compound & space group & method & net spin moment [μ_B/atom] \\
\hline
BaAgP & P63/mmc & r2SCAN & 0.00 \\
L10 PtZn & No. 123 & r2SCAN & 0.00 \\
LiZnSb & P4/nmm & r2SCAN & 0.00 \\
Ca2BiBr & No. 166 & r²SCAN+rVV10 & 0.00 \\
Na2Zn(CO3)2 & No. 166 & r2SCAN & 0.00 \\
Th2CN & No. 166 & r2SCAN & 0.00 \\
NaTlSe2 & No. 166 & r2SCAN & 0.00 \\
Heusler Ni2HfAl & - & r2SCAN & 0.00 \\
AcH2 & Fm-3m & r2SCAN & 0.00 \\
monoclinic scandium oxide fluoride & No. 14 & r2SCAN & 0.00 \\
K4ZnAs2 & No. 166 & r²SCAN+rVV10 & 0.00 \\
Ca2BiI & No. 166 & r²SCAN+rVV10 & 0.00 \\